{"compound": "near-interface C_O in an a-Al₂O₃/a-InGaZnO₄ stack", "system": "1.2 Å deep in a-InGaZnO₄, measured from interface 1", "method": "hybrid DFT (HSE06)", "remark": "one site in one model; one charge is only metastable; a nearby site is lower; a lower state of another sort isn't counted; includes a wider rearrangement of the stack; an unsure charge correction; its depth differs with its charge; this method missed its lab check", "(+6/+5) charge transition level above the VBM of amorphous InGaZnO₄ [eV]": 4.53}
{"compound": "(0001) surface of GaN with an Cl : top-Ga ratio of 3 : 4", "system": "reaction Ga(OCH3)* + Cl* + CH3OH(g) → Ga(OCH3)2* + HCl(g) at a top Ga atom (originally bonded to 3 N and 2 Cl), surface area of 1.05 nm² per cell", "method": "RPBE//r2SCAN+rVV10", "remark": "not checked against measurements; a state may be metastable; the polar slab has an unscreened field", "ligand uptake energy (negative = exothermic) [eV]": 0.39}
{"compound": "the product complex of the gas-phase abstraction Al(CH3)2Cl + O → Al(CH2)(CH3)Cl + OH", "system": "triplet", "method": "ωB97X-D3(BJ)", "S − ΣS(free reactants) at 298 K, 1 bar [J/(mol K)]": -96.6, "additional inter-reactant Al–O bond distance [Å]": 1.70, "bond order (Mayer) of the additional Al···O bonding interaction between the reactants": 1.21, "sum of Hirshfeld charges on the atoms of the first reactant [e]": 0.42, "net spin population (α − β) on the first reactant moiety": 1.96}
{"compound": "the aqueous cleavage of the Si-O bond of SiH2(SiH3)-OH (a cluster model of silicon) by F⁻", "system": "3 further explicit waters, etchant at 1 mol/L, associative path", "method": "LC-ωPBE-D3(BJ)/SMD//B3LYP-D4", "remark": "this method missed its lab check; rough, as its top isn't a saddle", "lg(k/s⁻¹) per bond from Eyring theory at 25 °C and c(etchant) = 1 mol/L": -3.6}
{"compound": "a Ge dangling bond (backed by two Si and one Ge) near the interface of SiO2 on relaxed Si0.25Ge0.75(001)", "system": "0.9 Å into the Si0.25Ge0.75 from interface 1, total charge 0, reaction: Ge• + HF → Ge-F + H", "method": "hybrid DFT (HSE06)", "remark": "one path at one site in one model; the released atom ends up bonded, not free; an end point may not be fully relaxed; not checked against measurements", "E_IS relative to neutral DB + HF(g) [eV]": -0.08, "energy of the transition state with respect to the neutral dangling bond plus free HF [eV]": 1.25}
{"compound": "reconstructed clean monoclinic HfO₂(001) after replacing O with S at a density of 11.4 per nm²", "system": "recoil ejection of Hf from the surface, θ = 0° kick along the outward normal to Hf, 21.3 eV, anchored by 2 Hf-O and 5 Hf-S bonds, 1.36 Å below the highest atom, 1.06 nm² cell, 0 K, single trajectory", "method": "r2SCAN molecular dynamics", "potential energy gained by the system at time 10.59 fs [eV]": 1.41, "potential energy gained by the system at time 22.62 fs [eV]": 3.47, "potential energy gained by the system at time 35.52 fs [eV]": 4.67, "potential energy gained by the system at time 46.81 fs [eV]": 5.96, "potential energy gained by the system at time 61.08 fs [eV]": 7.21, "potential energy gained by the system at time 73.75 fs [eV]": 7.98}
{"compound": "MgZn₇Se₈", "space_group": "F4̄3m", "system": "As interstitial defect (Asᵢ), ordered alloy", "method": "DD-RSH-CAM", "remark": "a lower state may be missing; a further charge may be stable; this method missed its lab check", "lower limit of the stable charge states [e]": -1}
{"compound": "amorphous In-Ga oxide (In:Ga = 2:1)", "system": "In atom (with a share of the trapped electrons; neighbours O at 2.14, 2.29, 2.37 and 2.49 Å; H at 2.03 Å; nearest metal Ga at 2.77 Å; 1.65 Å from the defect) at an O vacancy holding one H (charge -1; as H on metal; the missing O was bonded to 1 In and 2 Ga; nearest metals In at 1.7 Å, Ga at 1.9 Å, Ga at 2.4 Å, In at 3.2 Å and Ga at 3.4 Å)", "method": "LAK ΔSCF on r2SCAN geometries", "remark": "not checked against measurements; a learned potential made the glass; it may ionize in a larger cell; metals trap two of the electrons, and in HSE06 such forms are almost never as stable as charge +1; without the cell's charged background, about 0.2 eV higher per unit of positive charge", "ΔE_B(In 3d) with respect to the pristine-film In average [eV]": -0.30}
{"compound": "Ru(0001), with a full layer of H in fcc hollows", "system": "P atom (bonded to 3 Cl, and to Ru of the surface) of intact adsorbed PCl3, coverage 0.99 per nm²", "method": "PBEsol ΔSCF on r2SCAN+rVV10 geometries", "remark": "not checked against measurements", "XPS chemical shift of P 2p3/2 vs. P bonded to 3 Cl in PCl₃(g) (adsorbate-free surface work function added) [eV]": -2.45}
{"compound": "α-cristobalite SiO₂(101) at a hydroxyl coverage of 4.9 nm⁻² (one OH per silanol Si)", "system": "reaction O-B(OEt)2* + H2O → O-B(OH)(OEt)* + EtOH (co-reactant's ligand exchange; following O-H* + B(OEt)3 → O-B(OEt)2* + EtOH; the grafted B is bonded to one O of the surface), in-plane supercell area of 1.63 nm²", "method": "transition-state theory on r2SCAN+rVV10", "remark": "this method missed its lab check on barriers; the products lie above the transition state", "log10 of the rate constant (s⁻¹) for reaction from the adsorbed state at 300 °C": 6.7, "log10 of the rate constant (s⁻¹) for reaction from the adsorbed state at 400 °C": 7.5}
{"compound": "Rh(CO)₂(ads) on (Al,Rh)-terminated RhAl(110) with Al(CH₃)(ads) already present at 5.9 nm⁻²", "system": "in-plane cell area 1.01 nm²", "method": "rev-vdW-DF2", "q_ads (Bader) [e]": -1.65, "Δφ on adsorption [eV]": 0.58, "top harmonic vibrational frequency of the adsorbed species [cm^-1]": 1961}
{"compound": "amorphous In-Ga oxide (In:Ga = 3:1)", "system": "O atom (neighbours In at 2.12 Å (which has 5 O), In at 2.12 Å (6 O), In at 2.18 Å (5 O); 2.54 Å from the defect) at an O vacancy holding one H (charge +1; as H on metal; the missing O was bonded to 3 In and 1 Ga; nearest metals Ga at 2.0 Å, In at 2.1 Å, In at 2.2 Å, In at 2.4 Å and In at 3.6 Å)", "method": "HSE06 ΔSCF on r2SCAN geometries", "remark": "not checked against measurements; a learned potential made the glass; without the cell's charged background, about 0.2 eV higher per unit of positive charge", "ΔE_B(O 1s) with respect to the pristine-film O average [eV]": -0.20}